Calculated properties

When the (001) surface of rock-salt LuBi in Fm-3m (6.1 Å film) is calculated with LDA (remark: doubtful), the average DOS within approximately ±0.2 eV of the Fermi level is 0.134 states/eV per atom.